Simulation summary

When C14H12Cl2OS (P1) is calculated with r2SCAN+rVV10, the electron effective mass m* is 21.00 m0. We ran r2SCAN+rVV10 on SnAuAsTe3 (P21/m) and found that its electron effective mass m* is 0.20 m0. We ran r2SCAN on NaTcO5P (C2/c) and found that its electron effective mass m* is 9.10 m0. We ran r2SCAN on WMgO4 (C2/c) and found that its electron effective mass m* is 4.70 m0. We ran r2SCAN on CdLiRbO2 (C2/m) and found that its electron effective mass m* is 0.39 m0. When C16H15N3 (P-1) is calculated with r2SCAN+rVV10, the electron effective mass m* is 10.00 m0. When PbZnMnF6 (P-31c) is calculated with r2SCAN+U, the electron effective mass m* is 0.63 m0. We ran r2SCAN on PuNa2Se2S (C2/m) and found that its electron effective mass m* is 10.00 m0. We ran r2SCAN on YGe2NbO8 (I-4m2) and found that its electron effective mass m* is 3.00 m0. We ran r2SCAN+rVV10 on C12H10Cl2N2Zn (P-1) and found that its electron effective mass m* is 5.70 m0. We ran r2SCAN+U+rVV10 on MnBa2Cl6 (P21/c) and found that its electron effective mass m* is 2.70 m0. We ran r2SCAN+U+rVV10 on MnS2O6F2 (P-3) and found that its electron effective mass m* is 0.61 m0. We ran r2SCAN+rVV10 on CdK3Cs3Cl8 (R-3m) and found that its electron effective mass m* is 0.55 m0. When ordered WSe1.5S0.5 (P-6m2) is calculated with r2SCAN+rVV10, the electron effective mass m* is 0.43 m0. When TiMnSr2O6 (P4/mmm) is calculated with r2SCAN+U, the electron effective mass m* is 0.41 m0. We ran r2SCAN+rVV10 on PuBaLiS3 (P21/m) and found that its electron effective mass m* is 4.10 m0.